Compound, Space group, Theory, Cell volume per atom [Å³/atom]
AlMg15K16Te16SCl15, P1, r²SCAN+rVV10, 29.8
ZnIrOsNb, F-43m, r2SCAN, 14.8
Zn2Ni3B, P4_132, r2SCAN, 10.5
Ag4Au2In3Ga3O12, C2/m, HSE06, 13.4
Cd3MgTe4, Amm2, r²SCAN+rVV10, 34.3
Mo7UBa24O48, P-1, r²SCANh, 17.0
Zr15ScLiO31, P1, r2SCAN, 11.8
pyrochlore V2Y2O7, -, r²SCAN+U, 11.4